harmonic transition-state theory on r²SCAN+rVV10//rev-vdW-DF2 run on reaction Mo(CH2CHCH2)Cp(CO)2* → Mo(CH2CHCH2)(CO)2* + (Cp)* on Mo(321) precovered with 10.8 H per nm², in-plane cell area 1.67 nm² (remark: the same calculation in rev-vdW-DF2 missed its lab check on clean surfaces' barriers; the barrier may be too high, as the path starts above the reactants' lowest state; may be too fast, as any rise to the separated fragments isn't counted) finished: log10 of the reactive sticking coefficient at 300 °C, neglecting site blocking by the layer = 0.0
harmonic transition-state theory on optB88-vdW//rev-vdW-DF2 run on decomposition of surface-bound (CH3)2NNH2 to surface-bound CH3N(CH2)NH2 and H on Ir(111) with 7.8 coadsorbed CO per nm², in-plane cell area 1.03 nm² (remark: the same calculation in rev-vdW-DF2 missed its lab check on clean surfaces' barriers; the layer rearranges into a higher form than its reference, and a lower one may exist; any barrier to entering the layer is left out; may be too fast, as any rise to the separated fragments isn't counted) finished: log10 of the reactive sticking coefficient at 300 °C, neglecting site blocking by the layer = -6.8
harmonic transition-state theory on r²SCAN+rVV10//rev-vdW-DF2 run on decomposition of surface-bound SiH(CH3)3 to surface-bound Si(CH3)3 and H on Ru(0001) with 5.9 coadsorbed CH3 per nm², in-plane cell area 1.02 nm² (remark: the same calculation in rev-vdW-DF2 missed its lab check on clean surfaces' barriers; any barrier to entering the layer is left out; may be too fast, as any rise to the separated fragments isn't counted) finished: log10 of the reactive sticking coefficient at 300 °C, neglecting site blocking by the layer = -1.7
harmonic transition-state theory on optB88-vdW//rev-vdW-DF2 run on reaction H2O2* → 2 OH* on Rh(111) precovered with 2.5 Me-amd per nm², 1.57 nm² cell, Me-amd: N,N'-dimethylacetamidinate (remark: the same calculation in rev-vdW-DF2 missed its lab check on clean surfaces' barriers; any barrier to entering the layer is left out) finished: log10 of the reactive sticking coefficient at 300 °C, neglecting site blocking by the layer = 0.0
harmonic transition-state theory on r²SCAN+rVV10//rev-vdW-DF2 run on reaction AlH3(N(CH3)3)* → AlH3* + N(CH3)3* on Al-terminated RuAl(100) precovered with 2.5 Me-amd per nm², 1.61 nm² cell, Me-amd: N,N'-dimethylacetamidinate (remark: the same calculation in rev-vdW-DF2 missed its lab check on clean surfaces' barriers; any barrier to entering the layer is left out; only an estimate, as no saddle converged; may be too fast, as any rise to the separated fragments isn't counted) finished: log10 of the reactive sticking coefficient at 300 °C, neglecting site blocking by the layer = 0.0
harmonic transition-state theory on RPBE//rev-vdW-DF2 run on reaction Ti(CH3)2Cp2* → Ti(cyclo[CCHCHCHCH])(CH3)2(Cp)* + H* on Si-terminated C54-TiSi2(111) precovered with 8.8 Cl per nm², in-plane cell area 1.82 nm² (remark: the barrier may be far too high, as the path may not begin at the reactant's lowest pose; the surface itself rearranges; counts from the reactant's rearranged layer; the top may be too high, as its layer is in a higher form than the reactant's; may include a further rebuilding of the surface; may be too fast, as any rise to the separated fragments isn't counted) finished: log10 of the reactive sticking coefficient at 300 °C, neglecting site blocking by the layer = -39.5